First-principles data

HISS predicts that an As vacancy near where Al2O3 meets the cation-terminated (001) face of In0.5Ga0.5As (interface 1 (Al2O3 on the upper cation-terminated (001) face of In0.5Ga0.5As), 4.9 Å into In0.5Ga0.5As, bonded to 2 Ga + 2 In) (remark: one site in one model; one charge is only metastable; the defect moves or rebonds away from this site; includes a wider rearrangement of the stack; the same calculation in HSE06 missed its lab check) has a defect transition level (-2/-3) above EV of In0.5Ga0.5As of 1.26 eV.